DFT results

crystal & space group & case & experimental value & theory & remark & result \\
\hline
HfSiC$_2$ & P6$_3$mc & - & - & MACE-MPA-0 (machine-learned potential) & - & min. optical phonon freq. at Γ (imag. as negative) 28.36 cm^-1 \\
TaSbO$_5$ & Pm & - & - & PET-OMat-S (machine-learned potential) & - & min. optical phonon freq. at Γ (imag. as negative) 58.68 cm^-1 \\
cubic ZrO2 & Fm-3m & - & electronic permittivity = 4.8 (cubic), refractive index = 2.15 (cubic, gemstone cubic zirconia); ZrO2 (baddeleyite, P21/c): size of the birefringence = 0.07 (single crystal, at 589 nm) & PBE & - & min. optical phonon freq. at Γ (imag. as negative) 219.7 cm^-1; one-third of the trace of the high-frequency dielectric tensor 5.818; isotropically averaged refractive index n(λ → ∞) 2.412; birefringence n$_∥$ − n$_⊥$ relative to the optic axis 0.000 \\
CaGa$_2$Se$_4$ & I$\bar{4}$ & - & - & PET-OMAD-S (machine-learned potential) & - & min. optical phonon freq. at Γ (imag. as negative) 72.09 cm^-1 \\
Cs2CuGaI6 & Fm-3m & - & - & PET-MAD-S 1.6 (machine-learned potential) & - & min. optical phonon freq. at Γ (imag. as negative) -26.12 cm^-1 \\
PrMn$_2$Ge$_2$C & P4/mmm & - & - & MACE-MPA-0 (machine-learned potential) & - & min. optical phonon freq. at Γ (imag. as negative) 47.85 cm^-1 \\
tetragonal LiInO$_2$ & - & -2% strain applied along the [001] axis & - & PET-OMAD-S (machine-learned potential) & - & min. optical phonon freq. at Γ (imag. as negative) 126.9 cm^-1 \\
AgIn & P4/mmm & under biaxial strain of -0.5% in the (100) plane & - & PBE & - & min. optical phonon freq. at Γ (imag. as negative) 66.90 cm^-1 \\
In$_6$AlSb$_5$As$_2$ & R3m & - & - & PET-OMat-S (machine-learned potential) & - & min. optical phonon freq. at Γ (imag. as negative) 19.40 cm^-1 \\
SiCu$_3$ & Pm$\bar{3}$m & keeping the PtCu$_3$ lattice & - & PBE & - & min. optical phonon freq. at Γ (imag. as negative) 105.6 cm^-1 \\
Ag$_3$SBr & R32 & - & - & PBEsol & - & min. optical phonon freq. at Γ (imag. as negative) -48.66 cm^-1 \\
LaPO4 & I41/amd & - & - & r²SCAN & - & min. optical phonon freq. at Γ (imag. as negative) 105.7 cm^-1 \\
anatase TiO2 & I41/amd & +2% biaxial strain in the (001) plane & unstrained TiO2 (anatase, I41/amd): electronic permittivity = 6.25 (at 600 nm), refractive index = 2.52 (mean index), size of the birefringence = 0.073 (at 589 nm) & PBEsol & - & min. optical phonon freq. at Γ (imag. as negative) 97.52 cm^-1; one-third of the trace of the high-frequency dielectric tensor 6.785; isotropically averaged refractive index n(λ → ∞) 2.605; birefringence n$_∥$ − n$_⊥$ relative to the optic axis -0.091 \\
TiSnSe$_4$ & - & nanosheet, -1.5% in-plane biaxial strain & - & PET-OMat-S (machine-learned potential) & - & min. optical phonon freq. at Γ (imag. as negative) -87.12 cm^-1 \\
MgZnO2 & R3m & +2.4% biaxial strain in the (0001) plane, other dimensions held & - & PBEsol & - & min. optical phonon freq. at Γ (imag. as negative) 76.12 cm^-1; one-third of the trace of the high-frequency dielectric tensor 4.016; isotropically averaged refractive index n(λ → ∞) 2.004 \\
NaBi & P4/mmm & - & - & r²SCAN & - & min. optical phonon freq. at Γ (imag. as negative) 102.4 cm^-1 \\
InSbSeTe$_2$ & R3m & - & - & LDA & - & min. optical phonon freq. at Γ (imag. as negative) 50.41 cm^-1 \\
Al$_4$PAs$_3$ & Pmm2 & under biaxial strain of +2% in the (001) plane & - & PBEsol & - & min. optical phonon freq. at Γ (imag. as negative) 88.04 cm^-1 \\
Cu4GeSiSb4 & Amm2 & - & - & PET-OMAD-S (machine-learned potential) & doubtful: it relaxed to a cell whose proportions differ from the given one's by over 8% & min. optical phonon freq. at Γ (imag. as negative) -42.50 cm^-1 \\
MgGeNSb & P3m1 & - & - & r²SCAN & - & min. optical phonon freq. at Γ (imag. as negative) 109.5 cm^-1 \\
NbSiC2 & P63mc & - & - & SevenNet-0 (machine-learned potential) & doubtful: it relaxed to a cell whose proportions differ from the given one's by over 8% & min. optical phonon freq. at Γ (imag. as negative) 85.81 cm^-1 \\
Co2ZrSi6 & P-3m1 & - & - & PET-OMat-S (machine-learned potential) & - & min. optical phonon freq. at Γ (imag. as negative) 112.6 cm^-1 \\
Tl$_2$TeCl$_6$ & Fm$\bar{3}$m & +2% strain applied along the [001] axis & - & LDA & - & min. optical phonon freq. at Γ (imag. as negative) -51.46 cm^-1 \\
HfOs & Pm$\bar{3}$m & under biaxial strain of +1% in the (111) plane & - & rev-vdW-DF2 & - & min. optical phonon freq. at Γ (imag. as negative) 148.9 cm^-1 \\